Crystal  Space group  Functional  Result
Ir₄Cu₂B₃  Amm2, no. 38  DFT-r2SCAN  computed SOC-corrected band gap 0.00 eV
La3PtNTe  P21/m  r2SCAN+rVV10  interband imaginary permittivity ε″ at 0.5 eV 33; interband imaginary permittivity ε″ at 0.75 eV 27; interband imaginary permittivity ε″ at 1 eV 16; interband imaginary permittivity ε″ at 1.25 eV 8.7; interband imaginary permittivity ε″ at 1.5 eV 5.5; interband imaginary permittivity ε″ at 2 eV 3.5